Simulation summary

When the initial uptake of tricarbonyl(trimethylenemethane)ruthenium after the inhibitor butylphosphonic acid (100 Pa; a full layer wherever it stays) on Mo(110) (clean) vs. a-SiO₂ (4.1 OH nm⁻²) (gas-phase precursor at a pressure of 10 Pa) is calculated with transition-state theory on rev-vdW-DF2//r²SCAN+rVV10 (no better than guessing on published processes) (remark: this method missed its lab check on sticking probabilities; first steps on ideal surfaces, not a film's selectivity; one patch of a glass that a learned potential made; the reference surface relaxed to a lower form; the slab has a lower form; this approach missed its lab check on selectivity; uptake on Mo(110) may be too low; uptake on SiO2 may be too high), the base-10 logarithm of the uptake rate on Mo(110) relative to SiO₂ at 150 °C is -71.4 and the base-10 logarithm of the uptake rate on Mo(110) relative to SiO₂ at 250 °C is -58.0.